Computed values

Interstitial Cr in wurtzite CdSe (P63mc) was studied in r2SCAN+rVV10, where its distance from the Cr atom to its nearest neighbour, Se (charge +2) equals 2.70 Å and its distance from the Cr atom to its nearest neighbour, Se (charge +1) equals 2.82 Å.

Cr on As's site in As2Se3 (C2/m) (on the 4i site with 6 Se neighbours at a mean 2.68 Å) was studied in r2SCAN+rVV10, where its distance from the Cr atom to its nearest neighbour, Se (charge 0) equals 2.53 Å and its displacement of the Cr atom from the lattice site (charge 0) equals 0.13 Å.

Within DD-RSH-CAM, a chromium dopant on a germanium site in alpha-GeSe (remark: this charge state isn't settled) is found to have a distance from the Cr atom to its nearest neighbour, Se (charge 0) of 2.58 Å, a displacement of the Cr atom from the lattice site (charge 0) of 0.70 Å, a distance from the Cr atom to its nearest neighbour, Se (charge -2) of 2.58 Å and a displacement of the Cr atom from the lattice site (charge -2) of 0.89 Å.